DFT results

Task: estimate the PBE+D3(BJ) result for TaWS4 in Cm.
Answer: volume 17.9 Å³/atom

Q: What does DFT-LDA give for Bi2Sb6SeS11 in Pm (remark: doubtful: the gap is so narrow that the bands may be inverted)?
A: The electron effective mass is 0.19 m_e.

Task: estimate the PET-OMAD-S (machine-learned potential) result for a neutral Ti vacancy (site 2 of 2) in HfTi4Se10 in P-3m1 (45-atom cell, from the pure elements) (remark: doubtful: it includes the strain energy of another functional's geometry).
Answer: formation energy 5.92 eV

Q: What does SCAN give for ZrTi2Si3O12 in P1 (remark: doubtful: it includes the strain energy of another functional's geometry)?
A: The formation energy is -3.20 eV/atom.

Task: estimate the DFT (PBE) result for a Cd dopant on a Li site (CdLi) in LiCaIrH6 in F-43m (1 in 4).
Answer: lattice constant a 7.050 Å, mean distance from the doped site to its 12 nearest neighbours 2.623 Å and change in volume per atom 0.966 %

Q: What does PET-OMat-S (machine-learned potential) give for Rb2PbSnCl6 in P4/m?
A: The shear modulus (Hill average) is 8.23 GPa, the Young's modulus (Hill average) is 21.87 GPa, the elastic constant C11 is 26.29 GPa, the elastic constant C12 is 19.07 GPa, the elastic constant C13 is 12.51 GPa and the elastic constant C33 is 55.05 GPa.

Q: What does DFT (PBE) give for AlB4N4P in R3m?
A: The lattice constant a is 2.823 Å and the lattice constant c is 34.86 Å.

Q: What does PBE0@PBE give for the (001) facet of cotunnite strontium difluoride (3.7 Å film)?
A: The calculated smallest direct gap is 9.812 eV.

Task: estimate the revPBE result for the (100) facet of W3Mo2 in C2/m (19.2 Å film) (remark: doubtful: it includes the strain energy of another functional's geometry).
Answer: surface energy 3.27 J/m2

Q: What does RPBE give for the (010) facet of dicopper tin trisulfide (Cu2SnS3) in Cc (17.5 Å film) (remark: doubtful: it includes the strain energy of another functional's geometry)?
A: The surface energy is 0.25 J/m2.

Task: estimate the rVV10 result for the (110) surface of rock-salt HfN in Fm-3m (11.3 Å film).
Answer: density of states within about 0.2 eV of the Fermi level 0.457 states/eV per atom

Task: estimate the MACE-MPA-0 (machine-learned potential) result for InAl3O6 in Cm.
Answer: bulk modulus 161 GPa